We ran r²SCAN on WMo2C3 (P-62m) and found that its shear elastic modulus is 268 GPa and its modulus of elasticity in tension is 649 GPa.
When TiWC2 (P63/mmc) (compare: mixture) is calculated with BEEF-vdW against the same mixture, the BEEF-vdW energy relative to the mixture of competing phases is -7 meV atom⁻¹.
We ran r²SCAN on TiNbBe4 (F-43m) and found that its formation energy per atom is -0.2 eV/atom.
We ran r²SCAN+U on LiCrVF6 (P42nm) and found that its formation energy per atom is -3.1 eV/atom.